Calculated properties

At the HSE06 level, Cd on Ga's site next to Cd on Ga's site in wurtzite GaN (P63mc) (net spin 3 μB at charge +1 and 2 μB at charge 0) (remark: the spin is unsure; from an extrapolated curve; such values missed their lab check) shows a relaxation energy (charge +1, from the geometry of charge 0) of 0.30 eV and a Huang Rhys factor (charge +1, from the geometry of charge 0) of 7.0.
According to DD-r2SCAN, hafnium-site aluminum in orthorhombic hafnium dioxide (Pca2$_{1}$, #29) (total magnetic moment 2 μB for q = +1 and 1 μB for q = 0) (remark: the same atoms are lower as another defect; from an extrapolated curve; such values missed their lab check) has a relaxation energy (charge +1, from the geometry of charge 0) of 1.23 eV and a Huang Rhys factor (charge +1, from the geometry of charge 0) of 37.
According to HSE06, titanium-site tungsten in rutile (titanium(IV) oxide) (total magnetic moment 0 μB for q = +2 and 1 μB for q = +1) (remark: depends on the cell's size; from an extrapolated curve; such values missed their lab check) has a relaxation energy (charge +1, from the geometry of charge +2) of 0.96 eV and a Huang Rhys factor (charge +1, from the geometry of charge +2) of 31.